According to optB88-vdW, monoclinic KO$_2$SrTl (space group C2/m) (remark: doubtful: it includes the strain energy of another functional's geometry) has an alloy formation enthalpy from the R$\bar{3}$m parent compounds SrTl$_2$O$_2$ and SrK$_2$O$_2$ of -135.6 meV atom⁻¹.